gallium nitride, (Ca$_{Ga}$ + Ge$_{Ga}$) complex, charge +1, spin 1/2, about C1 symmetry, nucleus: Ga with 4 N at 1.93 to 1.95 Å, 3.37 Å from the atom with the most spin; PBEsol on HSE06 geometries (remark: the isotropic part lacks core polarization); isotropic ⁶⁹Ga hyperfine coupling a: -15.1 MHz; axial ⁶⁹Ga hyperfine coupling b (A∥ = a + 2b): 0.56 MHz
tungsten carbide in P$\bar{6}$m2, WC-type phase, biaxial tension in (11$\bar{2}$0), ε$_{xx}$ = ε$_{yy}$, σ$_{zz}$ = 0, z normal to the plane; r2SCAN; biaxial modulus (at small strain): 925 GPa
(0001)-oriented InN with a surface that is 2×2 reconstructed with N adatoms and otherwise covered by adsorbed hydrogen, reaction OH* + H* → H2O(g) (recombinative desorption) at an adatom and the nearest rest atom (N-H and In-OH), slab model with a 1.30 nm² lateral cell; r2SCAN+rVV10 (remark: a structure isn't fully relaxed); zero-point correction to the reaction energy (to the separated products): -0.07 eV
amorphous indium gallium oxide with an atomic In:Ga ratio of 3:1, O atom (bonded to 3 In and 1 Ga; 3.69 Å from the defect) at interstitial H (charge +1; as a hydroxyl; nearest metals Ga at 2.4 Å, In at 2.6 Å, In at 2.7 Å, In at 3.4 Å and In at 3.6 Å); r2SCAN (remark: not checked against measurements; a learned potential made the glass; without the cell's charged background, about 0.2 eV higher per unit of positive charge; with the core hole its sign may differ); initial-state O 1s binding-energy shift (relative to its element's mean in the defect-free film): 0.03 eV; initial-state O 1s binding-energy shift (relative to the same atom without the defect): 0.03 eV
layer-doped Pca21 HfO$_{2}$ (Y cation fraction 6.25%, adjacent cation planes parallel to the ab plane filled in succession, charge compensated by vacancies on 1.56% of the O sublattice), mechanically free Hf$_{30}$Y$_{2}$O$_{63}$ cell, single-domain switching, spacer layers turning polar and polar layers nonpolar; r2SCAN+rVV10 (remark: this method missed its lab check; another path to the same state is lower; real films switch at far lower fields); intrinsic coercive field from the path's steepest slope (forward): 16.9 MV/cm; intrinsic coercive field from the path's steepest slope (backward): 16.1 MV/cm
OH⁻-induced splitting of GeH$_{2}$F-SiH$_{3}$ (SiGe model cluster) at its Ge–Si bond under aqueous conditions, extra explicit waters: 3, etchant: 1 M, mechanism: associative; LC-ωPBE-D3(BJ)/SMD//B3LYP-D4 (remark: this method missed its lab check; no saddle was found, so a constrained structure stands in for it); Gibbs energy of the second transition state relative to the separated reactants (Ge-Si breaks, 25 °C): 101.7 kJ/mol; Gibbs energy of the third transition state relative to the separated reactants (Ge-O forms, 25 °C): 95.0 kJ/mol
a regular Hf-O bond near the interface of amorphous HfO2 on monolayer MoS2, 2.1 Å into the amorphous HfO2 from interface 1, total charge 0, reaction: Hf-O + HF → Hf-F + H-O; HSE06+D3(BJ) (remark: one path at one site in one model; the start was held apart, and is no minimum; a doubtful saddle; no saddle lies above both ends; not checked against measurements); forward barrier: 0.00 eV
amorphous indium zinc oxide with an atomic In:Zn ratio of 2:1, O atom (bonded to 3 In; to 3 In and 1 Zn without the defect; 2.75 Å from the defect) at an O vacancy (charge 0; the missing O was bonded to 3 In; nearest metals In at 1.7 Å, In at 2.3 Å, In at 2.5 Å, In at 3.0 Å and In at 3.2 Å); r2SCAN (remark: not checked against measurements; a learned potential made the glass; the structure isn't a minimum in HSE06; with the core hole its sign may differ); initial-state O 1s binding-energy shift (relative to its element's mean in the defect-free film): -0.20 eV; initial-state O 1s binding-energy shift (relative to the same atom without the defect): 0.10 eV
Ta monomer at an A step (square microfacet) on Pd(111); transition-state theory on PBEsol (remark: the same calculation in r2SCAN+rVV10 missed its lab check on barriers; the adatom is metastable, as it's lower once it enters or rearranges the surface; the prefactor is assumed, and may be tenfold off); rate per path of hopping on the terrace (25 °C): 2.9e+10 s⁻¹; rate per path of hopping on the terrace (100 °C): 7.4e+10 s⁻¹
near-interface N vacancy in Al$_{2}$O$_{3}$/GaN(0001), Ga-face GaN(0001)/Al$_{2}$O$_{3}$, interface no. 1, 4.1 Å on the GaN side; HSE06 (remark: one site in one model; shallow levels aren't counted); stable charge with the Fermi level at the VBM of GaN: 3 e; stable charge with the Fermi level at the CBM of GaN: -1 e
gas-phase ligand exchange Sn(N(CH$_{3}$)$_{2}$)4 + Si$_{2}$H$_{6}$ → SnH(N(CH$_{3}$)$_{2}$)3 + CH$_{3}$N(CH$_{3}$)SiH$_{2}$SiH$_{3}$; ωB97M-V//ωB97X-D3(BJ); Eckart tunneling factor at the highest transition state (100 °C): 1; Eckart tunneling factor at the highest transition state (200 °C): 1; Eckart tunneling factor at the highest transition state (300 °C): 1; Eckart tunneling factor at the highest transition state (400 °C): 1
a C vacancy near the interface of SiO2 on 4H-SiC(1-100), 1.2 Å into the 4H-SiC from interface 2, at a site bonded to 4 Si; HSE06 (remark: one site in one model; a metastable level; this method missed its lab check; includes rebonding); vertical level above valence band of 4H-SiC (charge +1 to 0): 2.66 eV; relaxation energy after the vertical transition (charge +1 to 0): 1.37 eV; vertical level above valence band of 4H-SiC (charge 0 to +1): 0.47 eV; relaxation energy after the vertical transition (charge 0 to +1): 0.82 eV; mass-weighted displacement ΔQ between the charge states (+1/0): 7.5 amu^½ Å
wurtzite Al0.67Sc0.33N with Si on 4.17% of the cation sites and C on 4.17% of the anion sites, stress-free, one quasi-random Al30Sc16Si2C2N46 cell, uniform polarization reversal through the layered hexagonal structure; HSE06 on r2SCAN+rVV10 geometries (remark: not checked against measurements); switching barrier: 111.2 meV per formula unit
tantalum nitride in P$\bar{6}$2m, Pt solute, Δμ$_{i}$ ≤ 0 and vacancy E$_{f}$ ≥ 0 as the only bounds on the rich limits, no limits from other compounds; optB86b-vdW on r2SCAN geometries (remark: not checked against measurements; may not be converged with the cell's size; this route is in doubt); equilibrium activation energy of diffusion as an interstitial, from its most stable site (Ta-rich): 6.52 eV; equilibrium activation energy of diffusion as an interstitial, from its most stable site (N-rich): 9.20 eV
hydrogenated amorphous silicon, with 10% H (modelled as H12Si108), reaction Si-H + NH3 → Si-NH2 + H2 of one molecule with one Si-H bond, at one 1.5 Å bond picked as typical, with the attacked Si bonded to H at 1.50, Si at 2.33, Si at 2.35 and Si at 2.48 Å, and the leaving H to 1 Si, in the product; r2SCAN+rVV10 (remark: a learned potential made the glass); Bader charge of the attacked Si: 0.86 e; Bader charge of the molecule's N: -1.61 e
Sc-doped rutile TiO$_{2}$ with 2 Sc replacing Ti and 1 O vacancy per 24 formula units, energetically most favorable arrangement found, no external stress, P1 space group, axes of the rutile parent cell with a ≤ b, single-domain fixed-cell response at 0 K; PBEsol (remark: the same calculation in r2SCAN+rVV10 missed its lab check; a very soft mode makes the permittivity uncertain along one axis; the cell is polar, so this may be a frozen ferroelectric's response; undoped rutile TiO2 comes out much too soft); lowest principal static permittivity: 139; middle principal static permittivity: 239; highest principal static permittivity: 850
HZO in Pc, C$_{O}$, O site, 1 Hf + 2 Zr neighbours at a mean 2.11 Å, net moment 1 μB at charge +1 and 0 μB at charge 0, metastable form at charge +1; HSE06 (remark: one charge is never the lowest (negative U)); mass-weighted displacement ΔQ between the charge states (+1/0): 2.63 amu^½ Å; largest displacement of an atom between the charge states (+1/0): 0.14 Å
amorphous indium gallium oxide with an atomic In:Ga ratio of 1:5, O atom (bonded to 3 Ga at 1.83 to 1.95 Å), no defects, quench #3; LAK on r2SCAN geometries (remark: such values missed their lab check; a learned potential made the glass); quadrupole coupling C_Q of ¹⁷O: 5.01 MHz
surface reaction NO(a) → N(a) + O(a) on Si-terminated HfSi(210), indexed with b < c < a; optB88-vdW//rev-vdW-DF2 (remark: not checked against measurements); reaction energy (each species adsorbed separately): -3.19 eV
aqueous-phase reaction of two molecules of HF with the low-k SiCOH model cluster Si(OSiH$_{3}$)(CH$_{3}$)$_{2}$–OSiH$_{3}$ that breaks the Si–O bond, microsolvated by 3 additional H2O, c(preassociated etchant) = 1 mol/L, competing associative path, not the lowest path found; PBE0-D3(BJ)/SMD//B3LYP-D4 (remark: this method missed its lab check); Gibbs energy barrier at 25 °C (largest rise from the reactants or any minimum reached first): 85.0 kJ/mol
3-atom Al cluster on TiN(111) capped by 1 ML F occupying the N sites of the following layer, unreacted with the surface; r2SCAN+rVV10 (remark: this method missed its lab check; a lower flat form between the capping groups may have been missed; rests on an intact structure that is metastable against reacting with the surface; the flat form may be barely stable, or a saddle; an idealized termination); energy of the heaped or upright form less the flat-lying form: -0.19 eV
a-InGaZnO (In:Ga:Zn = 3:1:1), In atom (bonded to 6 O; 3.74 Å from the defect) at an O vacancy holding one H (charge -1; as H on metal; the missing O was bonded to 4 In; nearest metals In at 2.2 Å, In at 2.3 Å, In at 2.5 Å, In at 2.6 Å and Ga at 3.5 Å); r2SCAN (remark: not checked against measurements; a learned potential made the glass; it may ionize in a larger cell; metals trap two of the electrons, and in HSE06 such forms are almost never as stable as charge +1; without the cell's charged background, about 0.2 eV higher per unit of positive charge; with the core hole its sign may differ); initial-state In 1s binding-energy shift (relative to its element's mean in the defect-free film): 0.17 eV; initial-state In 1s binding-energy shift (relative to the same atom without the defect): 0.12 eV
hafnium silicate in I4$_{1}$/amd, vanadium replacing Hf, charge 0, spin 1/2, about D2d symmetry, nucleus: Hf with 8 O at 2.11 to 2.27 Å, 3.58 Å from the atom with the most spin, mean of 4 alike; r2SCAN on HSE06 geometries (remark: hardly checked against measurements for such a metal; the isotropic part lacks core polarization); isotropic ¹⁷⁷Hf hyperfine coupling a: 1.11 MHz; axial ¹⁷⁷Hf hyperfine coupling b (A∥ = a + 2b): -0.16 MHz
fluorinated monoclinic HfO$_{2}$($\bar{1}$11) surface (18.3 F/nm²), F atom (bonded to C; one of 2 alike) of intact adsorbed CHF3, coverage 0.76 × 10¹⁴ cm⁻²; PBEsol ΔSCF on r2SCAN+rVV10 geometries (remark: its lab check passed, but had no case like this; the surface is metastable, as it has a lower form); core-level F 1s binding energy (from the vacuum level of the adsorbate-free surface, calibrated to one measured line): 694.31 eV